First-principles data

derived from a search for surface states (r²SCAN) predicts that Mg<sub>2</sub>GeSiN<sub>4</sub> in Pmn2<sub>1</sub> has a share of the crystal's semilocal gap that the face keeps of 80 %.
derived from a search for surface states (r²SCAN) gives scandium indium oxide (ScInO<sub>3</sub>) in R-3 (remark: may differ on a face or cut of like energy) a share of the crystal's semilocal gap that the face keeps of 85 %.
derived from a search for surface states (r²SCAN+rVV10) gives defect chalcopyrite CdGa<sub>2</sub>Se<sub>4</sub> in I-4 (remark: may differ on a face or cut of like energy) a share of the crystal's semilocal gap that the face keeps of 66 %.
derived from a search for surface states (r²SCAN+rVV10) predicts that wurtzite-derived MgGeN<sub>2</sub> (remark: may differ on a face or cut of like energy) has a share of the crystal's semilocal gap that the face keeps of 82 %.
derived from a search for surface states (r²SCAN) gives zircon-type ScVO4 in I41/amd a share of the crystal's semilocal gap that the face keeps of 91 %.
derived from a search for surface states (r²SCAN) predicts that lead titanium oxide (PbTi<sub>3</sub>O<sub>7</sub>) in P2<sub>1</sub>/m has a share of the crystal's semilocal gap that the face keeps of 100 %.
derived from a search for surface states (r²SCAN) gives bytízite (Cu<sub>3</sub>SbSe<sub>3</sub>) (remark: may differ on a face or cut of like energy) a share of the crystal's semilocal gap that the face keeps of 96 %.
derived from a search for surface states (r²SCAN) predicts that ZrCuSiAs-type LaZnAsO has a share of the crystal's semilocal gap that the face keeps of 79 %.
derived from a search for surface states (r²SCAN) predicts that calcium niobium oxide (CaNb<sub>2</sub>O<sub>6</sub>) in P2<sub>1</sub>/c has a share of the crystal's semilocal gap that the face keeps of 87 %.
derived from a search for surface states (r²SCAN) predicts that rhombohedral Al<sub>4</sub>C<sub>3</sub> has a share of the crystal's semilocal gap that the face keeps of 95 %.
derived from a search for surface states (r²SCAN+rVV10) predicts that Cu2ZnSiTe2Se2 in C2 (remark: may differ on a face or cut of like energy) has a share of the crystal's semilocal gap that the face keeps of 100 %.
derived from a search for surface states (r²SCAN) gives erbium hafnium oxide (Er<sub>2</sub>Hf<sub>2</sub>O<sub>7</sub>) in Fd-3m (remark: a learned potential puts a cut that couldn't be used 0.32 J/m² lower; 4f levels left out) a share of the crystal's semilocal gap that the face keeps of 46 %.
derived from a search for surface states (r²SCAN) gives pre-perovskite PbTiO<sub>3</sub> in I4/m a share of the crystal's semilocal gap that the face keeps of 97 %.
derived from a search for surface states (r²SCAN) predicts that zinc beryllium telluride (ZnBe<sub>2</sub>Te<sub>3</sub>) in Imm2 (remark: may differ on a face or cut of like energy) has a share of the crystal's semilocal gap that the face keeps of 88 %.
derived from a search for surface states (r²SCAN) predicts that scheelite-type CaMoO4 in I41/a has a share of the crystal's semilocal gap that the face keeps of 98 %.
derived from a search for surface states (r²SCAN+rVV10) predicts that AgAsO3 in R-3 (remark: may differ on a face or cut of like energy) has a share of the crystal's semilocal gap that the face keeps of 100 %.
derived from a search for surface states (r²SCAN) gives YInO3 in P63cm a share of the crystal's semilocal gap that the face keeps of 95 %.
derived from a search for surface states (r²SCAN) gives Cu2AlBTe4 in I-4 (remark: may differ on a face or cut of like energy) a share of the crystal's semilocal gap that the face keeps of 77 %.
derived from a search for surface states (r²SCAN) predicts that spinel MgRh2O4 in Fd-3m has a share of the crystal's semilocal gap that the face keeps of 50 %.
derived from a search for surface states (r²SCAN) predicts that CdSb<sub>2</sub>O<sub>6</sub> in P-31m has a share of the crystal's semilocal gap that the face keeps of 91 %.
derived from a search for surface states (r²SCAN+rVV10) predicts that Ag<sub>2</sub>HgGeTeS<sub>3</sub> in P1 (remark: may differ on a face or cut of like energy; a learned potential puts a cut that couldn't be used 0.12 J/m² lower) has a share of the crystal's semilocal gap that the face keeps of 67 %.
derived from a search for surface states (r²SCAN) gives cation-ordered wurtzite Zn<sub>3</sub>WN<sub>4</sub> (remark: may differ on a face or cut of like energy) a share of the crystal's semilocal gap that the face keeps of 94 %.
derived from a search for surface states (r²SCAN) gives zinc beryllium selenide (Zn<sub>3</sub>BeSe<sub>4</sub>) in I-42m (remark: may differ on a face or cut of like energy) a share of the crystal's semilocal gap that the face keeps of 100 %.
derived from a search for surface states (r²SCAN+rVV10) gives LaCuOTe in P4/nmm a share of the crystal's semilocal gap that the face keeps of 77 %.